DFT results

Within transition-state theory on optB88-vdW//r2SCAN+rVV10, HfCl4 adsorbed on a full inhibitor layer of aniline (bound by aniline + OH* → C6H6N* + H2O; 3.3 per nm²), less one molecule per cell, on hydroxyl-covered hexagonal La2O3(0001) (OH coverage 10.0 nm⁻²) (1.20 nm² cell, gas at 10 Pa) (remark: not checked against measurements; the slab has a lower form; the surface has many forms, and lower ones may exist; with estimated vibrations) is found to have a log10(equilibrium coverage) of the molecularly adsorbed species at 250 °C, as a fraction of sites and with reactions neglected of 0.0. Dimethylbis(methylcyclopentadienyl)hafnium adsorbed on a full inhibitor layer of butanethiol (bound by BuSH → C4H9S* + ½ H2; 6.1 per nm²) on bare Cu(111) surface (1.48 nm² cell, gas at 10 Pa) was studied in transition-state theory on rev-vdW-DF2//r2SCAN+rVV10 (remark: not checked against measurements; with estimated vibrations), where its log10(equilibrium coverage) of the molecularly adsorbed species at 250 °C, as a fraction of sites and with reactions neglected equals -11.1. Within transition-state theory on ωB97M-V//r2SCAN+rVV10, tetrakis(dimethylamido)hafnium adsorbed on a full inhibitor layer of benzotriazole (bound by benzotriazole + OH* → C6H4N3* + H2O; 4.2 per nm²), less one molecule per cell, on amorphous HfO2 with 6.7 OH per nm² (1.19 nm² cell, gas at 10 Pa) (remark: not checked against measurements; one patch of a glass that a learned potential made; with estimated vibrations) is found to have a log10(equilibrium coverage) of the molecularly adsorbed species at 250 °C, as a fraction of sites and with reactions neglected of -7.4. Co(CO)3(NO) adsorbed on a full inhibitor layer of (dimethylamino)trimethylsilane (bound by SiMe3(NMe2) + H* → SiC3H9* + C2H7N; 2.8 per nm²) on amorphous SiO2 with 4.1 OH/nm² (1.45 nm² cell, gas at 10 Pa) was studied in transition-state theory on HSE06-D3(BJ)//r2SCAN+rVV10 (remark: not checked against measurements; its electronic state is in doubt; one patch of a glass that a learned potential made; the slab has a lower form; with estimated vibrations), where its log10(equilibrium coverage) of the molecularly adsorbed species at 250 °C, as a fraction of sites and with reactions neglected equals -9.0. Within transition-state theory on rev-vdW-DF2//r2SCAN+rVV10, Mo(CO)6 adsorbed on a full inhibitor layer of CF3COOH (bound by CF3COOH → C2O2F3* + ½ H2; 5.6 per nm²) on bare TiN(100) surface (1.78 nm² cell, gas at 10 Pa) (remark: not checked against measurements; with estimated vibrations) is found to have a log10(equilibrium coverage) of the molecularly adsorbed species at 250 °C, as a fraction of sites and with reactions neglected of -10.9. Within transition-state theory on rev-vdW-DF2//r2SCAN+rVV10, Mo(CO)6 adsorbed on Ge(100)-(2×1), with one H on each dimer atom (1.28 nm² cell, gas at 10 Pa) (remark: not checked against measurements) is found to have a log10(equilibrium coverage) of the molecularly adsorbed species at 250 °C, as a fraction of sites and with reactions neglected of -10.1. H2 adsorbed on Si(100)-(2×1), with one H on each dimer atom, carrying the product of Si-H* + Ru(EtCp)(dmpd) → Si-Ru(EtCp)* + Hdmpd (1.18 nm² cell, gas at 10 Pa) was studied in transition-state theory on HSE06-D3(BJ)//r2SCAN+rVV10 (remark: not checked against measurements; the reference surface relaxed to a lower form), where its log10(equilibrium coverage) of the molecularly adsorbed species at 250 °C, as a fraction of sites and with reactions neglected equals -4.6. Within transition-state theory on optB88-vdW//r2SCAN+rVV10, H2 adsorbed on a full inhibitor layer of ethanethiol (bound by EtSH → C2H5S* + ½ H2; 6.1 per nm²) on bare W(110) surface (1.48 nm² cell, gas at 10 Pa) (remark: r2SCAN+rVV10 missed its lab check on layers' densities and losses) is found to have a log10(equilibrium coverage) of the molecularly adsorbed species at 250 °C, as a fraction of sites and with reactions neglected of -6.0. Tetrakis(dimethylamido)hafnium adsorbed on a full inhibitor layer of (dimethylamino)trimethylsilane (bound by SiMe3(NMe2) → SiC5H14N* + ½ H2; 2.0 per nm²), less one molecule per cell, on bare Rh(111) (0.99 nm² cell, gas at 10 Pa) was studied in transition-state theory on rev-vdW-DF2//r2SCAN+rVV10 (remark: not checked against measurements; its electronic state is in doubt; r2SCAN+rVV10's magnetism here may be an artefact; with estimated vibrations), where its log10(equilibrium coverage) of the molecularly adsorbed species at 250 °C, as a fraction of sites and with reactions neglected equals -6.4. Within transition-state theory on optB88-vdW//r2SCAN+rVV10, tris(acetylacetonato)rhodium adsorbed on a full inhibitor layer of aniline (bound by aniline → C6H6N* + ½ H2; 1.9 per nm²) on bare Ru(0001) (1.57 nm² cell, gas at 10 Pa) (remark: not checked against measurements; with estimated vibrations) is found to have a log10(equilibrium coverage) of the molecularly adsorbed species at 250 °C, as a fraction of sites and with reactions neglected of -4.5. Within transition-state theory on HSE06-D3(BJ)//r2SCAN+rVV10, tricarbonyl(trimethylenemethane)ruthenium adsorbed on a full inhibitor layer of pyridine (bound by pyridine → C5H4N* + H*; 2.0 per nm²), less one molecule per cell, on amorphous MoO3 with 4.1 × 10¹⁴ OH/cm² (model of Mo native oxide) (1.46 nm² cell, gas at 10 Pa) (remark: not checked against measurements; one patch of a glass that a learned potential made; with estimated vibrations) is found to have a log10(equilibrium coverage) of the molecularly adsorbed species at 250 °C, as a fraction of sites and with reactions neglected of -6.9. Bis(ethylcyclopentadienyl)ruthenium adsorbed on a full inhibitor layer of 3-hexyne (bound by hexyne + H* → C6H11*; 2.8 per nm²), less one molecule per cell, on model native oxide of Cu: Cu2O(100), bridging OH coverage 5.6 per nm² (1.43 nm² cell, gas at 10 Pa) was studied in transition-state theory on HSE06-D3(BJ)//r2SCAN+rVV10 (remark: not checked against measurements; with estimated vibrations), where its log10(equilibrium coverage) of the molecularly adsorbed species at 250 °C, as a fraction of sites and with reactions neglected equals -3.6. Tricarbonyl(trimethylenemethane)ruthenium adsorbed on a full inhibitor layer of 3-hexyne (bound by hexyne + H* → C6H11*; 2.7 per nm²) on amorphous WO3 with 4.1 OH per nm² (a model of tungsten's native oxide) (1.46 nm² cell, gas at 10 Pa) was studied in transition-state theory on HSE06-D3(BJ)//r2SCAN+rVV10 (remark: not checked against measurements; one patch of a glass that a learned potential made; with estimated vibrations), where its log10(equilibrium coverage) of the molecularly adsorbed species at 250 °C, as a fraction of sites and with reactions neglected equals -7.8. (tert-butylimido)tris(dimethylamido)tantalum adsorbed on a full inhibitor layer of (dimethylamino)trimethylsilane (bound by SiMe3(NMe2) → SiC5H14N* + ½ H2; 2.0 per nm²) on bare Mo(110) surface (1.54 nm² cell, gas at 10 Pa) was studied in transition-state theory on optB88-vdW//r2SCAN+rVV10 (remark: not checked against measurements; with estimated vibrations), where its log10(equilibrium coverage) of the molecularly adsorbed species at 250 °C, as a fraction of sites and with reactions neglected equals -7.8. Within transition-state theory on r2SCAN+rVV10, tricarbonyl(trimethylenemethane)ruthenium adsorbed on a full inhibitor layer of butylphosphonic acid (bound by BuPO3H2 + OH* → PC4H10O3* + H2O; 3.8 per nm²), less one molecule per cell, on Ru(0001) surface covered by disordered RuO2 with 3.8 OH/nm² (Ru native-oxide model) (1.57 nm² cell, gas at 10 Pa) (remark: not checked against measurements; its electronic state is in doubt; one patch of a glass that a learned potential made; the reference layer relaxed to a lower form; with estimated vibrations) is found to have a log10(equilibrium coverage) of the molecularly adsorbed species at 250 °C, as a fraction of sites and with reactions neglected of -8.8. Within transition-state theory on optB88-vdW//r2SCAN+rVV10, tricarbonyl(cycloheptatriene)molybdenum adsorbed on uncovered cubic TaN(100) in a distorted form (1.54 nm² cell, gas at 10 Pa) (remark: not checked against measurements; a structure isn't fully relaxed; its electronic state is in doubt; the adsorbed molecule has a nearly broken bond; the ideal slab's distortion is peculiar to this cell) is found to have a log10(equilibrium coverage) of the molecularly adsorbed species at 250 °C, as a fraction of sites and with reactions neglected of 0.0. H2 adsorbed on a full inhibitor layer of acetic acid (bound by AcOH → C2H3O2* + ½ H2; 6.8 per nm²) on bare Co(0001) surface (1.47 nm² cell, gas at 10 Pa) was studied in transition-state theory on rev-vdW-DF2//r2SCAN+rVV10 (remark: r2SCAN+rVV10 missed its lab check on layers' densities and losses; includes a rearrangement of the surface), where its log10(equilibrium coverage) of the molecularly adsorbed species at 250 °C, as a fraction of sites and with reactions neglected equals -11.9. Within transition-state theory on optB88-vdW//r2SCAN+rVV10, tetrakis(tert-butoxo)hafnium adsorbed on OH-terminated 4H-SiC(0001) (one OH per surface Si atom) (1.80 nm² cell, gas at 10 Pa) (remark: not checked against measurements; on the hexagonally stacked one of this polytype's two terraces) is found to have a log10(equilibrium coverage) of the molecularly adsorbed species at 250 °C, as a fraction of sites and with reactions neglected of -5.7. Tetrakis(dimethylamido)hafnium adsorbed on a full inhibitor layer of benzoic acid (bound by PhCOOH + NH2* → C7H5O2* + NH3; 4.3 per nm²), less one molecule per cell, on amorphous Si3N4 film surface with NH2 and NH site densities of 4.3 and 4.3 nm⁻², respectively (1.16 nm² cell, gas at 10 Pa) was studied in transition-state theory on optB88-vdW//r2SCAN+rVV10 (remark: not checked against measurements; one patch of a glass that a learned potential made; the slab has a lower form; with estimated vibrations), where its log10(equilibrium coverage) of the molecularly adsorbed species at 250 °C, as a fraction of sites and with reactions neglected equals -6.4. Within transition-state theory on HSE06-D3(BJ)//r2SCAN+rVV10, H2 adsorbed on amorphous Al2O3 with 7.2 OH per nm², carrying the product of O-H* + MoOF4 → O-MoOF3* + HF (1.11 nm² cell, gas at 10 Pa) (remark: not checked against measurements; one patch of a glass that a learned potential made; the slab has a lower form) is found to have a log10(equilibrium coverage) of the molecularly adsorbed species at 250 °C, as a fraction of sites and with reactions neglected of -7.8. H2O adsorbed on a full inhibitor layer of aniline (bound by aniline → C6H6N* + H*; 4.5 per nm²) on clean C54-TiSi2(001) surface (1.57 nm² cell, gas at 10 Pa) was studied in transition-state theory on optB88-vdW//r2SCAN+rVV10 (remark: r2SCAN+rVV10 missed its lab check on layers' densities and losses; the slab has a lower form), where its log10(equilibrium coverage) of the molecularly adsorbed species at 250 °C, as a fraction of sites and with reactions neglected equals -4.8. Methoxo(methyl)bis(methylcyclopentadienyl)hafnium adsorbed on amorphous Si2N2O substrate exposing 1.7 NH2, 3.4 OH and 3.4 NH sites per square nanometer (1.18 nm² cell, gas at 10 Pa) was studied in transition-state theory on rev-vdW-DF2//r2SCAN+rVV10 (remark: not checked against measurements; one patch of a glass that a learned potential made; the slab has a lower form), where its log10(equilibrium coverage) of the molecularly adsorbed species at 250 °C, as a fraction of sites and with reactions neglected equals -5.8.